r2SCAN gives an In atom (neighbours O at 2.03, 2.11, 2.12, 2.28 and 2.32 Å; nearest metal Ga at 2.98 Å; 2.58 Å from the defect) at an O vacancy (charge +2; the missing O was bonded to 2 In and 2 Zn; nearest metals In at 2.0 Å, Zn at 2.5 Å, In at 2.6 Å, Zn at 3.1 Å and Zn at 3.3 Å) in low-density amorphous InGaZnO₄ (5.53 g/cm³) (remark: not checked against measurements; a learned potential made the glass; includes a lasting rearrangement of the glass; without the cell's charged background, about 0.2 eV higher per unit of positive charge; with the core hole its sign may differ) a ΔEB(In 1s, initial state) with respect to the pristine-film In average of 0.69 eV and an initial-state In 1s core-level binding energy shift relative to the same atom in the defect-free structure of 0.67 eV.

r2SCAN gives an In atom (bonded to 5 O; 3.98 Å from the defect) at interstitial H (charge -1; as H on metal; nearest metals In at 1.8 Å, Ga at 2.2 Å, Zn at 2.3 Å, In at 3.1 Å and In at 3.3 Å) in amorphous In-Ga-Zn oxide (In:Ga:Zn = 3:1:2) (remark: not checked against measurements; a learned potential made the glass; usually not the lowest form at this charge; without the cell's charged background, about 0.2 eV higher per unit of positive charge; with the core hole its sign may differ) a ΔEB(In 1s, initial state) with respect to the pristine-film In average of 0.01 eV and an initial-state In 1s core-level binding energy shift relative to the same atom in the defect-free structure of 0.04 eV.

r2SCAN gives an In atom (bonded to 6 O; 3.37 Å from the defect) at an O vacancy holding one H (charge +1; as H on metal; the missing O was bonded to 4 In; nearest metals In at 2.1 Å, In at 2.2 Å, In at 2.3 Å, In at 2.6 Å and In at 3.5 Å) in amorphous In-Ga-Zn oxide (In:Ga:Zn = 10:1:1) (remark: not checked against measurements; a learned potential made the glass; without the cell's charged background, about 0.2 eV higher per unit of positive charge; with the core hole its sign may differ) a ΔEB(In 1s, initial state) with respect to the pristine-film In average of 0.05 eV and an initial-state In 1s core-level binding energy shift relative to the same atom in the defect-free structure of 0.15 eV.

r2SCAN gives an In atom (bonded to 5 O; 2.63 Å from the defect) at interstitial H (charge +1; as a hydroxyl; nearest metals In at 2.3 Å, Zn at 2.5 Å, In at 2.6 Å, In at 2.6 Å and In at 2.9 Å) in amorphous In-Zn mixed oxide with a molar In-to-Zn ratio of 1:1 (remark: not checked against measurements; a learned potential made the glass; without the cell's charged background, about 0.2 eV higher per unit of positive charge; with the core hole its sign may differ) a ΔEB(In 1s, initial state) with respect to the pristine-film In average of 0.10 eV and an initial-state In 1s core-level binding energy shift relative to the same atom in the defect-free structure of 0.04 eV.

r2SCAN predicts that an In atom (bonded to 7 O; 2.93 Å from the defect) at interstitial H (charge -1; as a hydroxyl; nearest metals In at 2.5 Å, In at 2.6 Å, In at 2.7 Å, Zn at 2.8 Å and In at 2.8 Å) in amorphous oxide with a metal composition of In:Ga:Zn = 3:1:1 (remark: not checked against measurements; a learned potential made the glass; metals trap two of the electrons, and in HSE06 such forms are almost never as stable as charge +1; includes a lasting rearrangement of the glass; without the cell's charged background, about 0.2 eV higher per unit of positive charge; with the core hole its sign may differ) has a ΔEB(In 1s, initial state) with respect to the pristine-film In average of 0.35 eV and an initial-state In 1s core-level binding energy shift relative to the same atom in the defect-free structure of 0.11 eV.

r2SCAN predicts that an In atom (bonded to 6 O; 2.57 Å from the defect) at interstitial H (charge -1; as a hydroxyl; nearest metals Ga at 2.4 Å, In at 2.6 Å, In at 2.6 Å, Ga at 2.8 Å and In at 2.9 Å) in amorphous In-Ga mixed oxide with a molar In-to-Ga ratio of 2:1 (remark: not checked against measurements; a learned potential made the glass; metals trap two of the electrons, and in HSE06 such forms are almost never as stable as charge +1; without the cell's charged background, about 0.2 eV higher per unit of positive charge; with the core hole its sign may differ) has a ΔEB(In 1s, initial state) with respect to the pristine-film In average of -0.42 eV and an initial-state In 1s core-level binding energy shift relative to the same atom in the defect-free structure of -0.27 eV.

r2SCAN gives an In atom (bonded to 4 O and 1 H; to 5 O without the defect; 1.92 Å from the defect) at an O vacancy holding one H (charge -1; as H on metal; the missing O was bonded to 3 In and 1 Zn; nearest metals Zn at 1.8 Å, In at 2.2 Å, In at 2.7 Å, In at 2.8 Å and In at 3.4 Å) in amorphous In-Ga-Zn oxide (In:Ga:Zn = 2:1:1) (remark: not checked against measurements; a learned potential made the glass; it may ionize in a larger cell; metals trap two of the electrons, and in HSE06 such forms are almost never as stable as charge +1; without the cell's charged background, about 0.2 eV higher per unit of positive charge; with the core hole its sign may differ) a ΔEB(In 1s, initial state) with respect to the pristine-film In average of 0.20 eV and an initial-state In 1s core-level binding energy shift relative to the same atom in the defect-free structure of 0.32 eV.

r2SCAN predicts that an In atom (bonded to 5 O; to 4 O without the defect; 3.06 Å from the defect) at interstitial H (charge +1; as a hydroxyl; nearest metals In at 2.6 Å, Ga at 2.6 Å, In at 2.8 Å, In at 3.1 Å and In at 3.1 Å) in amorphous In-Ga-Zn oxide (In:Ga:Zn = 3:2:1) (remark: not checked against measurements; a learned potential made the glass; includes a lasting rearrangement of the glass; without the cell's charged background, about 0.2 eV higher per unit of positive charge; with the core hole its sign may differ) has a ΔEB(In 1s, initial state) with respect to the pristine-film In average of 0.18 eV and an initial-state In 1s core-level binding energy shift relative to the same atom in the defect-free structure of 0.04 eV.

r2SCAN gives an In atom (with a share of the trapped electrons; neighbours O at 2.11, 2.17, 2.28, 2.28 and 2.46 Å; nearest metal Ga at 2.81 Å; 2.15 Å from the defect) at an O vacancy (charge 0; the missing O was bonded to 1 In and 3 Ga; nearest metals Ga at 1.3 Å, In at 2.2 Å, Ga at 2.4 Å, Ga at 3.0 Å and In at 3.5 Å) in amorphous In-Ga mixed oxide with a molar In-to-Ga ratio of 1:5 (remark: not checked against measurements; a learned potential made the glass; with the core hole its sign may differ) a ΔEB(In 1s, initial state) with respect to the pristine-film In average of 0.07 eV and an initial-state In 1s core-level binding energy shift relative to the same atom in the defect-free structure of -0.14 eV.

r2SCAN gives an In atom (bonded to 5 O; 3.48 Å from the defect) at an O vacancy (charge +2; the missing O was bonded to 2 Ga and 1 Zn; nearest metals Zn at 2.1 Å, Ga at 2.3 Å, Ga at 2.8 Å, Zn at 3.1 Å and In at 3.1 Å) in amorphous oxide with a metal composition of In:Ga:Zn = 2:1:2 (remark: not checked against measurements; a learned potential made the glass; without the cell's charged background, about 0.2 eV higher per unit of positive charge; with the core hole its sign may differ) a ΔEB(In 1s, initial state) with respect to the pristine-film In average of 0.26 eV and an initial-state In 1s core-level binding energy shift relative to the same atom in the defect-free structure of -0.17 eV.

r2SCAN predicts that an In atom (with a share of the trapped electrons; neighbours O at 2.12, 2.13, 2.14 and 2.19 Å; nearest metal In at 3.02 Å; 1.69 Å from the defect) at an O vacancy (charge 0; the missing O was bonded to 4 In; nearest metals In at 1.7 Å, In at 1.9 Å, In at 2.1 Å, In at 2.6 Å and Zn at 3.2 Å) in amorphous In-Ga-Zn oxide (In:Ga:Zn = 5:1:3) (remark: not checked against measurements; a learned potential made the glass; it may ionize in a larger cell; with the core hole its sign may differ) has a ΔEB(In 1s, initial state) with respect to the pristine-film In average of 0.22 eV and an initial-state In 1s core-level binding energy shift relative to the same atom in the defect-free structure of 0.18 eV.

r2SCAN predicts that an In atom (bonded to 6 O; 3.86 Å from the defect) at interstitial H (charge -1; as H on metal; nearest metals Zn at 1.6 Å, In at 2.1 Å, In at 3.1 Å, In at 3.6 Å and Zn at 3.6 Å) in amorphous In-Zn mixed oxide with a molar In-to-Zn ratio of 2:1 (remark: not checked against measurements; a learned potential made the glass; usually not the lowest form at this charge; without the cell's charged background, about 0.2 eV higher per unit of positive charge; with the core hole its sign may differ) has a ΔEB(In 1s, initial state) with respect to the pristine-film In average of -0.57 eV and an initial-state In 1s core-level binding energy shift relative to the same atom in the defect-free structure of -0.17 eV.

r2SCAN gives an In atom (neighbours O at 2.16, 2.18, 2.32, 2.33 and 2.38 Å; H at 1.75 Å; nearest metal In at 3.20 Å; 1.75 Å from the defect) at interstitial H (charge -1; as H on metal; nearest metals In at 1.7 Å, In at 2.1 Å, In at 3.1 Å, Ga at 3.2 Å and Ga at 3.4 Å) in amorphous oxide with a metal composition of In:Ga:Zn = 4:1:1 (remark: not checked against measurements; a learned potential made the glass; usually not the lowest form at this charge; without the cell's charged background, about 0.2 eV higher per unit of positive charge; with the core hole its sign may differ) a ΔEB(In 1s, initial state) with respect to the pristine-film In average of 0.27 eV and an initial-state In 1s core-level binding energy shift relative to the same atom in the defect-free structure of -0.30 eV.

r2SCAN gives an In atom (bonded to 6 O; 2.99 Å from the defect) at an O vacancy holding two H (charge 0; as two H on metals; the missing O was bonded to 3 In; nearest metals In at 1.9 Å, In at 2.1 Å, In at 2.1 Å, In at 3.7 Å and In at 3.7 Å) in amorphous In-Ga mixed oxide with a molar In-to-Ga ratio of 3:1 (remark: not checked against measurements; a learned potential made the glass; with the core hole its sign may differ) a ΔEB(In 1s, initial state) with respect to the pristine-film In average of -0.09 eV and an initial-state In 1s core-level binding energy shift relative to the same atom in the defect-free structure of 0.28 eV.

r2SCAN gives an In atom (bonded to 6 O; to 5 O without the defect; 3.24 Å from the defect) at interstitial H (charge -1; as a hydroxyl; nearest metals In at 2.5 Å, In at 2.7 Å, Ga at 2.8 Å, In at 2.8 Å and In at 2.9 Å) in amorphous oxide with a metal composition of In:Ga:Zn = 2:2:1 (remark: not checked against measurements; a learned potential made the glass; metals trap two of the electrons, and in HSE06 such forms are almost never as stable as charge +1; without the cell's charged background, about 0.2 eV higher per unit of positive charge; with the core hole its sign may differ) a ΔEB(In 1s, initial state) with respect to the pristine-film In average of 0.03 eV and an initial-state In 1s core-level binding energy shift relative to the same atom in the defect-free structure of -0.44 eV.

r2SCAN predicts that an In atom (bonded to 6 O; 3.63 Å from the defect) at an O vacancy (charge +2; the missing O was bonded to 3 In and 1 Zn; nearest metals Zn at 2.5 Å, In at 2.6 Å, In at 2.7 Å, In at 2.7 Å and In at 3.0 Å) in amorphous In-Zn mixed oxide with a molar In-to-Zn ratio of 5:1 (remark: not checked against measurements; a learned potential made the glass; without the cell's charged background, about 0.2 eV higher per unit of positive charge; with the core hole its sign may differ) has a ΔEB(In 1s, initial state) with respect to the pristine-film In average of 0.56 eV and an initial-state In 1s core-level binding energy shift relative to the same atom in the defect-free structure of 0.28 eV.

r2SCAN gives an In atom (bonded to 6 O; 3.41 Å from the defect) at interstitial H (charge -1; as a hydroxyl; nearest metals Zn at 2.3 Å, In at 2.5 Å, In at 2.8 Å, Zn at 2.8 Å and Ga at 3.1 Å) in amorphous oxide with a metal composition of In:Ga:Zn = 1:1:2 (remark: not checked against measurements; a learned potential made the glass; it may ionize in a larger cell; metals trap two of the electrons, and in HSE06 such forms are almost never as stable as charge +1; includes a lasting rearrangement of the glass; without the cell's charged background, about 0.2 eV higher per unit of positive charge; with the core hole its sign may differ) a ΔEB(In 1s, initial state) with respect to the pristine-film In average of -0.17 eV and an initial-state In 1s core-level binding energy shift relative to the same atom in the defect-free structure of 0.05 eV.

r2SCAN predicts that an In atom (bonded to 6 O; 2.75 Å from the defect) at an O vacancy (charge 0; the missing O was bonded to 3 In and 1 Ga; nearest metals Ga at 1.7 Å, In at 2.0 Å, In at 2.5 Å, In at 2.7 Å and In at 3.2 Å) in amorphous In-Ga mixed oxide with a molar In-to-Ga ratio of 1:1 (remark: not checked against measurements; a learned potential made the glass; it may ionize in a larger cell; with the core hole its sign may differ) has a ΔEB(In 1s, initial state) with respect to the pristine-film In average of -0.22 eV and an initial-state In 1s core-level binding energy shift relative to the same atom in the defect-free structure of -0.02 eV.

r2SCAN gives an In atom (bonded to 6 O; 2.69 Å from the defect) at an O vacancy holding two H (charge +2; as one H on metal and a hydroxyl; the missing O was bonded to 3 In; nearest metals In at 2.1 Å, In at 2.5 Å, Zn at 2.8 Å, In at 2.9 Å and Zn at 3.4 Å) in amorphous oxide with a metal composition of In:Ga:Zn = 4:2:3 (remark: not checked against measurements; a learned potential made the glass; without the cell's charged background, about 0.2 eV higher per unit of positive charge; with the core hole its sign may differ) a ΔEB(In 1s, initial state) with respect to the pristine-film In average of -0.34 eV and an initial-state In 1s core-level binding energy shift relative to the same atom in the defect-free structure of 0.30 eV.